[RPBE//rev-vdW-DF2] an adlayer of Al(CH3) on Al/Ru-terminated RuAl(110), 1.01 nm² cell (remark: not checked against measurements; lies above a mixture of thinner and denser layers in rev-vdW-DF2): mean formation energy per adsorbate (2.0 per nm², against Al(s), CH4(g) and H2(g)) = -0.76 eV, mean formation energy per adsorbate (3.9 per nm², against Al(s), CH4(g) and H2(g)) = -0.79 eV, mean formation energy per adsorbate (5.9 per nm², against Al(s), CH4(g) and H2(g)) = -0.80 eV
[DFT-r2SCAN] non-crystalline Ga-Zn oxide of metal composition Ga:Zn = 1:2, Zn atom (bonded to 4 O; 3.56 Å from the defect) at interstitial H (charge -1; as H on metal; nearest metals Zn at 1.6 Å, Zn at 1.6 Å, Ga at 3.0 Å, Zn at 3.5 Å and Zn at 3.6 Å) (remark: such values missed their lab check; a learned potential made the glass; usually not the lowest form at this charge; includes a lasting rearrangement of the glass): quadrupole coupling C_Q of ⁶⁷Zn = 18.0 MHz, field-gradient asymmetry η = 0.03
[HSE06 at r²SCAN's lattice] HfSiO₄ [I4₁/amd], fluorine dopant on an oxygen site neighboring a phosphorus dopant on a silicon site, charge -4, C1 symmetry, local vibrational mode: the highest of 3, mainly a stretch of O-P, in a phonon gap (remark: its lab check passed, but had no case like this): harmonic wavenumber = 794 cm-1
[r²SCAN with a full core hole] amorphous-phase Ga₂O₃, O atom (neighbours Ga at 1.85 Å (which has 4 O), Ga at 1.87 Å (4 O), Ga at 1.93 Å (4 O)), quenched sample no. 6, free of defects, convolved with a 1 eV broadening function, energies calibrated on the observed peak of ZnO (remark: such values missed their lab check; a learned potential made the glass): onset of the O K-edge absorption (where the cross-section reaches 0.25 Mb) = 533.15 eV, centroid of the O K-edge absorption (over 528 to 548 eV) = 538.77 eV, peak energy of the O K-edge absorption (1st of 3 peaks) = 534.6 eV, peak energy of the O K-edge absorption (2nd of 3 peaks) = 537.2 eV, peak energy of the O K-edge absorption (3rd of 3 peaks) = 543.1 eV
[DD-r²SCAN] ordered Hf₀.₅Zr₀.₅O₂ [Pc], antimony dopant on a hafnium site, total spin moment of 1 μB in the -4 charge state and 0 μB in the -5 charge state (remark: one charge is never the lowest (negative U); the same atoms are lower as another defect; an unsure charge correction; the carrier changes its orbital on the way; such barriers missed their lab check, and real ones can be far lower): classical capture barrier from the configuration-coordinate curves (electron capture at charge -4) = 0.00 eV, Marcus capture barrier (electron capture at charge -4) = 0.00 eV
[DFT-HSE06] a-In-Ge-O (In:Ge = 5:1) containing an H_i defect, 155-atom cell, configuration 4 (remark: a learned potential made the glass; not checked against measurements; the RPA puts such levels lower in energy; the trap may ionise in a larger cell): transition level below conduction band (+1/-1, between each charge's most stable site) = -0.63 eV
[DFT-r2SCAN] sapphire (Al₂O₃), carbon dopant on an aluminum site neighboring a lanthanum dopant on an aluminum site, charge 0, C1 symmetry, local vibrational mode: the 3rd highest of 3, mainly a stretch of O-C: share of the mode's kinetic energy (on an O 1.44 Å from the defect's C) = 0.35, share of the mode's kinetic energy (on the defect's C) = 0.24, share of the mode's kinetic energy (on an O 1.33 Å from the defect's C) = 0.17, share of the mode's kinetic energy (on an O 1.34 Å from the defect's C) = 0.07, angle of the motion from the c axis (for the defect's C) = 29 degrees
[DFT-r2SCAN] cobalt impurity diffusion along the Σ7 [1̄11](321) STGB of FCC copper (remark: this method missed its lab check): activation energy including any defect formation (along [-111]) = 1.09 eV, activation energy including any defect formation (along [1-45]) = 1.09 eV, activation energy in the easiest direction minus the bulk's = -0.89 eV, activation energy in the easiest direction minus the bulk's, plus the segregation energy = -0.91 eV
[PBEsol ΔSCF on r²SCAN+rVV10 geometries] W(110)-(2×1) with 0.5 ML of O in threefold hollow sites, O atom (bonded to 3 W of the surface; one of 2 alike) of reacted RuO4 (split into O2Ru (on W) and 2 × O (on W)), surface coverage 0.88 nm⁻² (remark: not checked against measurements; other products may be lower): core-level O 1s binding-energy shift (relative to O bonded to Ru in gaseous RuO4, after adding the adsorbate-free surface's work function) = -3.79 eV
[r²SCAN+rVV10] one Mn atom on free-standing pristine monolayer 1H-WSe2, at 2% biaxial tension, where it lands: Bader charge of Mn = 0.70 e, shortest Mn-Se distance = 2.64 Å, shortest Mn-W distance = 3.30 Å
[HSE06 on r²SCAN+rVV10 geometries] (Y, V)-codoped t-Hf₀.₅Zr₀.₅O₂ (P42/nmc) with dopants on 9.38% and 9.38% of cation sites, respectively, no applied stress, one SQS realization with cell contents Hf₁₃Zr₁₃Y₃V₃O₆₄ (remark: not checked against measurements; the polar phase is strongly distorted): highest filled level relative to the polar Pca21 phase's (aligned at the anions) = 0.04 eV, lowest empty level relative to the polar Pca21 phase's (aligned at the anions) = 0.14 eV
[binary-encounter-Bethe (BEB) theory on Hartree-Fock orbitals with an ωB97M-V threshold] gaseous Fe(CO)2, name: dicarbonyliron (remark: not checked against measurements): total electron-impact ionization cross section at 8 eV = 0.272 Å², total electron-impact ionization cross section at 10 eV = 0.741 Å², total electron-impact ionization cross section at 12 eV = 1.18 Å², total electron-impact ionization cross section at 15 eV = 1.73 Å²
[DFT-r2SCAN] As at the bcc Mo Σ19 (116)[11̄0] symmetric tilt boundary, areal solute density 1/0.61 nm⁻² (remark: only its sign was checked against measurements): Rice-Wang change in the work of separation per solute atom (negative if embrittling) (solute left where the cleavage finds it) = -1.33 eV, change in the work of separation per area (solute left where the cleavage finds it) = -0.35 J/m²
[HSE06 on r²SCAN+rVV10 geometries] monoclinic (P21/c) HfO2 with Tm on 6.25% of the cation sites and compensating vacancies on 1.56% of the O sites, stress-free, one quasi-random Hf30Tm2O63 cell (remark: not checked against measurements; 4f levels left out): highest filled level relative to the polar Pca21 phase's (aligned at the anions) = 0.02 eV, lowest empty level relative to the polar Pca21 phase's (aligned at the anions) = 0.21 eV
[HSE06 on r²SCAN geometries] Si [Fd-3m], interstitial Zr at the 90° Shockley partial, Burgers vector 1/6⟨112⟩, line along ⟨110⟩, glide plane (111), core structure: glide set, with the single-period reconstruction, one defect per 15.4 Å of line (remark: the same calculation in r2SCAN missed its lab check; the clean core has a lower form, which was corrected for): binding energy to the dislocation (positive if they attract, Fermi level 0.1 eV above the valence band) = 1.45 eV, binding energy to the dislocation (positive if they attract, Fermi level 0.98 eV above the valence band) = 1.62 eV
[DFT-r2SCAN] a Si dangling bond (backed by two C and one N) near the interface of nitrided SiO2 on 4H-SiC(11-20), 0.6 Å into the 4H-SiC from interface 1, total charge 0, reaction: Si-H + NH3 → Si-NH2 + H2 (remark: one path at one site in one model; the bonds that change differ from those named; not checked against measurements): forward barrier = 0.87 eV, reverse barrier = 1.56 eV
[HISS] an O vacancy with added F near the interface of orthorhombic Hf0.5Zr0.5O2(100) on amorphous SiO2, 5.9 Å into the orthorhombic Hf0.5Zr0.5O2 from interface 1 (remark: one site in one model; the same calculation in HSE06 missed its lab check): transition level above valence band of orthorhombic Hf0.5Zr0.5O2 (+1/0) = 5.93 eV
[G0W0@ωB97X-D3(BJ)//ωB97X-D3(BJ)] gaseous SiF2(NiPr2), name: (diisopropylamido)difluorosilicon (remark: not checked against measurements): binding energy of occupied level 25 (counted from the highest, with levels of like energy grouped) = 20.3 eV, binding energy of occupied level 26 (counted from the highest, with levels of like energy grouped) = 22.6 eV, binding energy of occupied level 27 (counted from the highest, with levels of like energy grouped) = 23.7 eV, binding energy of occupied level 28 (counted from the highest, with levels of like energy grouped) = 25.3 eV, binding energy of occupied level 29 (counted from the highest, with levels of like energy grouped) = 28.2 eV, binding energy of occupied level 30 (counted from the highest, with levels of like energy grouped) = 36.9 eV
[DFT-HSE06] rutile SnO₂ [P4₂/mnm], yttrium dopant on a tin site, charge 0, spin 1/2, about Cs symmetry, nucleus: Sn with 6 O at 2.06 to 2.08 Å, 4.74 Å from the atom with the most spin, mean of 2 alike (remark: the isotropic part lacks core polarization): isotropic ¹¹⁹Sn hyperfine coupling a = 19.2 MHz, axial ¹¹⁹Sn hyperfine coupling b (A∥ = a + 2b) = -0.94 MHz
[ωB97M-V/SMD//B3LYP-D4] aqueous cleavage of the Si-F bond of Si(OH)3-F by water (helped by F⁻), 3 extra explicit H2O, [etchant] = 1 M, associative pathway (remark: this method missed its lab check): Gibbs energy of the product complex relative to the separated reactants (25 °C) = 6.8 kJ/mol
[optB86b-vdW on r²SCAN geometries] TiSi₂ [Cmcm], vanadium diffusing by the vacancy mechanism, on the Ti site, paired with a V_Ti, axes a < c < b (remark: not checked against measurements): solute-vacancy binding energy (positive if they attract) = 0.12 eV
[rev-vdW-DF2] dissociation of adsorbed (CH₃)₂NNH₂ into adsorbed CH₃N(CH₂)NH₂ and H on Cl-precovered Ru(0001) (5.9 Cl atoms per nm²), lateral cell area: 1.02 nm² (remark: this method missed its lab check on clean surfaces' barriers; any barrier to entering the layer is left out): energy of the transition state relative to the gas-phase reactant = -0.95 eV
[DD-PBE0 on HSE06 geometries] 4H-SiC, vanadium dopant on a silicon site neighboring hydrogen in an interstitial position, 4H polytype, charge 0, spin 1, on the quasi-cubic site of Si, about Cs symmetry, nucleus: Si with 4 C at 1.84 to 1.93 Å, 2.73 Å from the atom with the most spin, mean of 2 alike (remark: the isotropic part lacks core polarization): isotropic ²⁹Si hyperfine coupling a = -19.5 MHz, axial ²⁹Si hyperfine coupling b (A∥ = a + 2b) = -0.89 MHz
[r²SCAN+rVV10] hydroxylated monoclinic HfO2(-111), with 2.3 terminal OH and 2.3 bridging OH per nm², reaction O-H* + O-SiCl3* → (O)2SiCl2* + HCl (later ligand exchange; following O-H* + SiCl4 → O-SiCl3* + HCl; the grafted Si is bonded to two O of the surface), 1.31 nm² cell (remark: not checked against measurements; other bonds change too): reaction energy (to the separated products) = 1.33 eV, reaction energy (to the adsorbed products, before desorption) = 0.84 eV, desorption energy of the gaseous product = 0.49 eV
[rev-vdW-DF2//r²SCAN+rVV10] amorphous form of AlF₃, ligand transfer F* + AlH(CH3)2 → H* + AlF(CH3)2, which hands H to a top Al atom (originally bonded to 5 F), A = 1.39 nm² per surface cell (remark: r2SCAN+rVV10 missed its lab check on barriers; a higher saddle may lie on the way; one site of one small amorphous model; the barrier may be largely the molecule's release from another site): activation barrier (from the adsorbed state) = 0.84 eV, transition-state energy (relative to the separated reactants) = -0.90 eV, reverse barrier (from the adsorbed products) = 0.43 eV
[r²SCAN+rVV10] InMe3 adsorbed on bare GaSb(110), coverage 0.63 per nm², reacted: split into InC2H6 (on Sb) and CH3 (on Ga), 1 In-C bond opened (remark: this method missed its lab check): reactive adsorption energy from the gas (negative if exothermic) = -1.68 eV
[LAK] CoPtO2 [R-3m] (remark: not checked against measurements): product ρλ of resistivity and mean free path (constant mean free path, along a) = 14.9 ×10⁻¹⁶ Ω m², product ρλ of resistivity and mean free path (constant mean free path, along c) = 25200 ×10⁻¹⁶ Ω m², product ρλ of resistivity and mean free path (constant mean free path, averaged over directions) = 22.4 ×10⁻¹⁶ Ω m²
[DFT (LDA)] rs-AlN with 25 cation% Zn and 25 cation% Sn, no applied stress, one SQS realization with cell contents Al₂₄Zn₁₂Sn₁₂N₄₈ (remark: not checked against measurements): lattice constant a = 4.241 Å
[RPBE//rev-vdW-DF2] the reaction SiCl3N(C(CH3)(NCH(CH3)2))(CH(CH3)2)* → SiCl2N(C(CH3)(NCH(CH3)2))(CH(CH3)2)* + Cl* on Ni/Si-terminated NiSi(010) (axes b < a < c) (remark: a lower, chelated state may have been missed; may include a sideways shift of the top layer, which this method favours; the reactant is unbound in this method, so this means little): activation barrier from the adsorbed reactant = 1.34 eV
[HSE06 on r²SCAN+rVV10 geometries] perovskite BaTiO3 with 1 Bi for Ba and 1 K for Ba in 8 formula units, lowest arrangement found, stress-free, space group Cm (remark: not checked against measurements; functionals give different space groups): calculated band gap = 3.4 eV
[r²SCAN+rVV10 on rescaled rev-vdW-DF2 geometries] outdiffusion of sulfur at the Al₃Ti(110) surface with Al termination, 1.4 S/nm², subsurface (2.15–5 Å) → surface, most stable sites (remark: not checked against measurements; metastable, as a structure with a displaced host atom lies over 1 eV lower; the saddle leads to a state with a displaced host atom; not the effective barrier, as the route passes a lower minimum that would trap the atom): energy of the saddle point relative to the starting site (without zero-point energy) = 1.05 eV
[optB88-vdW//rev-vdW-DF2] the reaction CH2OH* → HCHO* + H* on Al/Cu-terminated θ-CuAl2(101) (remark: not checked against measurements): reaction energy (each species adsorbed separately) = -0.58 eV